formula; symmetry; system; theory; remark; result
cleavage of adsorbed N2H4 into 2 surface-bound NH2 fragments on the (211) surface of iridium already carrying 1.6 acetylacetonate groups per square nanometer; -; 1.82 nm² cell, acac: acetylacetonate; harmonic transition-state theory on r2SCAN+rVV10//rev-vdW-DF2; "the same calculation in rev-vdW-DF2 missed its lab check on clean surfaces' barriers; the layer rearranges into a higher form than its reference, and a lower one may exist; the layer has a lower arrangement that the search missed; the search may have missed a lower arrangement of the layer"; "log10(kf/s⁻¹) at 200 °C 9.7; log10(kf/s⁻¹) at 300 °C 10.3; log10(kf/s⁻¹) at 400 °C 10.8"
amorphous In-Ga-Zn-O (In:Ga:Zn = 4:1:1); -; "O atom (bonded to 3 In and 1 Zn; 3.99 Å from the defect) at interstitial H (charge -1; as a hydroxyl; nearest metals In at 2.5 Å, In at 2.5 Å, Zn at 2.5 Å, In at 2.8 Å and In at 3.0 Å)"; LAK on r2SCAN geometries; "such values missed their lab check; a learned potential made the glass; metals trap two of the electrons, and in HSE06 such forms are almost never as stable as charge +1; includes a lasting rearrangement of the glass"; C_Q(¹⁷O) -2.12 MHz
Ag substituting for Ir at the Σ3 (112)[1-10] symmetric tilt grain boundary in IrAl with the CsCl structure; -; one solute atom per 0.88 nm²; RPBE; not checked against measurements; Rice-Wang change in cleavage work per impurity atom (negative when embrittling), impurity at its minimum-energy site on either cleaved surface -1.28 eV
α-quartz SiO2; P3_221, no. 154; nitrogen–hafnium defect pair (N_O–Hf_Si), charge +2, spin 1/2, about C1 symmetry, nucleus: Si with 3 O at 1.58 to 1.70 Å and 1 N at 1.80 Å, 1.8 Å from the atom with the most spin; r2SCAN on HSE06 geometries; -; Voronoi spin population of the atom 0.007 electrons